Calculations on the band of the O-H stretch of weakly hydrogen-bonded OH bonded to Si (one mode per cell) at the reacting site after the step O-HfI3* + H → O-HfI2* + HI (earlier: HfI4 binds at O-H and loses I as HI) on OH-terminated α-cristobalite SiO₂(101) with 4.9 single Si-OH groups per nm² (1.6 nm² cell) with r2SCAN+rVV10 (remark: the product may have lower forms) yield a mean length of the stretching bonds of 0.973 Å, a Cartesian force constant between the bond's two atoms (along the bond) of 43.3 eV/Å² and a hydrogen-bond length from H to I of 2.61 Å.

Calculations on the band of the symmetric Si-Cl stretch of Cl bonded to Si (mixed with the skeletal bend at Si bonded to two Cl, O and Si; Si-Si stretch of Si bonded to three Cl and Si; the 3rd highest in wavenumber of 3 such; one mode per cell) at the reacting site after the step O-H* + Si2Cl6 → O-Si(SiCl3)Cl2* + HCl (SiCl3 = trichlorosilyl) on OH-terminated amorphous InGaZnO₄ (6.9 OH nm⁻²) (1.2 nm² cell) with rev-vdW-DF2 (remark: one small patch, and a learned potential made the glass; the product may have lower forms) yield a mean length of the stretching bonds of 2.068 Å.

Calculations on the band of the antisymmetric N-H stretch of NH2 bonded to Mo (mixed with the antisymmetric N-H stretch of weakly hydrogen-bonded NH2 bonded to Si; one mode per cell) at the reacting site after the step N-MoF5* + NH3 → N-MoF4(NH2)* + HF (earlier: MoF6 binds at N-H and loses F as HF; one surface proton had also moved) on β-Si₃N₄(0001) functionalized with NH₂ at 6.0/nm² and NH at 6.0/nm² (1.5 nm² cell) with GGA-PBEsol (remark: the product may have lower forms) yield a mean length of the stretching bonds of 1.021 Å.

With GGA-PBEsol, we obtain for the band of the C-C stretch of CH bonded to two C and Ir (mixed with the bend of CH bonded to two C and Ir; the lower in wavenumber of 2 such; one mode per cell) at the reacting site after the step RuCp2 → Ru(C5H5)* + C5H5* on Ir(111), with a quarter layer of O in fcc hollows (2×2) (1.0 nm² cell) (remark: the product may have lower forms) a mean length of the stretching bonds of 1.476 Å.

Calculations on the band of the Ge-Si stretch of SiH2 bonded to Cl and Ge (one mode per cell) at the reacting site after the step SiH2Cl2(g) → SiH2Cl* + Cl* (at two bonded surface atoms (bare Si and bare Ge)) on otherwise H-terminated Si(110) (1.3 nm² cell) with rev-vdW-DF2 (remark: the product may have lower forms) yield a mean length of the stretching bonds of 2.416 Å.

Calculations on the band of the antisymmetric C-H stretch of CH2 bonded to C and three Ru (one mode per cell) at the reacting site after the step ZnEt* → Zn* + Et* (earlier: ZnEt2 dissociates at its bond to Et) on bare Ru(0001) (1.0 nm² cell) with r2SCAN+rVV10 (remark: the product may have lower forms) yield a mean length of the stretching bonds of 1.153 Å and a Cartesian force constant between the bond's two atoms (along the bond) of 17.1 eV/Å².

Calculations on the band of the Hf-Cl stretch of Cl bonded to Hf (mixed with the motion of the slab's own bonds; 2 modes per cell) at the reacting site after the step HfCl4 → HfCl3* + Cl* on adsorbate-free α-Al₂O₃(0001) (1.4 nm² cell) with r2SCAN+rVV10 (remark: other bonds also changed, which the equation doesn't show; the product may have lower forms) yield a mean length of the stretching bonds of 2.319 Å and a Cartesian force constant between the bond's two atoms (along the bond) of 14.4 eV/Å².

With rev-vdW-DF2, we obtain for the band of the Mo-O stretch of O bonded to Mo (one mode per cell) at the reacting site after the step O-H* + MoF6 → O-MoF5* + HF on hydroxylated (-111) face of monoclinic-phase HfO₂ with singly coordinated OH at 2.3 nm⁻² and bridging OH at 2.3 nm⁻² (1.3 nm² cell) (remark: other bonds also changed, which the equation doesn't show; the product may have lower forms) a mean length of the stretching bonds of 1.687 Å.